First-principles data

- TiGeF6 (P1): r2SCAN meta-GGA average volume per atom 14.5 Å3/atom
- orthorhombic calcium stannate, interstitial hydrogen atom (H_i): the study of a defect in DD-RSH-CAM (with r2SCAN+rVV10's lattice and size correction) E_f(H_i⁺) at the VBM (DD-RSH-CAM, relative to H2 gas) -3.10 eV
- ZrSn2O6 (P-31m): r2SCAN meta-GGA modulus of rigidity (G) 102 GPa, Young's modulus 261 GPa
- manganese monosilicide (P4/mmm): r2SCAN meta-GGA modulus of rigidity (G) 74 GPa, Young's modulus 186 GPa
- MgZn13P4Se8 (P-42m): r2SCAN+rVV10 B0 71 GPa
- (CO2)(SO2F2) (P-421m): r2SCAN+rVV10 volumetric mass density 2.21 g/cm³, decomposition energy (negative if stable) 11 meV atom⁻¹, atomisation energy per atom 4.55 eV atom⁻¹
- Ni3Sb (Cmcm): r2SCAN meta-GGA modulus of rigidity (G) 53 GPa, Young's modulus 143 GPa
- LiC5 (Cmmm): r2SCAN meta-GGA B0 162 GPa
- Zr5Hg4C2N2 (R-3m): r2SCAN meta-GGA E_f -0.99 eV atom⁻¹
- KPt3In5Ga (P-3m1): HSE06 hybrid DFT theoretical band gap 0.00 eV
- Ag6Al5Si6BO24 (P1): HSE06 hybrid DFT E_f -2.35 eV atom⁻¹
- KYHfTiO6 (P2_1/c): r2SCAN+rVV10 average volume per atom 12.9 Å3/atom
- barium monogermanide(101) slab (P2_1/c): r2SCAN meta-GGA E_surf 0.49 J m⁻²
- KMo14Sb4 (P4/mmm): r2SCAN meta-GGA modulus of rigidity (G) 42 GPa, Young's modulus 107 GPa
- strontium peroxide(10-13) slab (P3_121): r2SCAN meta-GGA (remark: perhaps lowered by a distortion) E_surf 0.66 J m⁻²
- Cu2SiTe3 (Cc): HSE06 hybrid DFT theoretical band gap 0.82 eV
- KTi4O3N2 (R-3m): r2SCAN+rVV10 average volume per atom 10.6 Å3/atom
- V7SiO20 (P-1): r2SCAN+U theoretical band gap 0.39 eV
- CoNiAlSi2(01-11) slab (P3m1): r2SCAN meta-GGA (remark: on the Si side of (01−11), with the saddle 0.10 eV below the gas) ΔE‡_diss from H2(g) (r²SCAN) 0 eV
- NbO(AsO4) (P4/n), (001) face: HSE06, as a correction to r2SCAN+rVV10 ionisation potential at the HSE06 level 10.44 eV, electron affinity χ of the lowest-energy surface calculated with HSE06 5.70 eV
- Ge9Te2 (P-4m2): r2SCAN+rVV10 modulus of rigidity (G) 26 GPa, Young's modulus 66 GPa
- CaSiAs2 (I-42d): derived from a search for surface states (r2SCAN) surface-to-bulk band gap ratio (semilocal DFT) 66 %
- NaSi6N4 (Cc): HSE06 hybrid DFT theoretical Eg^dir 2.37 eV
- Ga2Al7(301) slab (Immm): r2SCAN meta-GGA electron work function 4.13 eV